{"formula": "clean (100) surface of silicon with p(2×2) ordering of buckled dimers", "case": "surface Si atom (bonded to 3 Si, and to Cl of the adsorbate; 0.6 Å below the adsorbate-free surface's top heavy atom; one of 2 alike) beside intact adsorbed HfCl4, adsorption density 0.85 nm⁻²", "xc": "PBEsol ΔSCF on r²SCAN+rVV10 geometries", "remark": "its lab check passed, but had no case like this; at best metastable, as a reacted form is lower", "Si 2p3/2 binding energy (referenced to the vacuum level of the adsorbate-free surface, calibrated to one measured line) [eV]": 105.04, "Si 2p3/2 core-level shift with respect to the substrate line [eV]": 0.70}